a free-standing (001) film of 10 cation layers cut from rutile (P42/mnm) TiO2, 2×2 cell, with 2 × (O replaced by 2 F) on each face per 84 Å² cell by one-shot HSE06 on r2SCAN+rVV10 orbitals and geometries (remark: not checked against measurements; these methods wrongly put other TiO2 phases below rutile) → energy relative to the bulk rutile (P42/mnm) phase and free HF and H2O at 0 K 124.5 meV per cation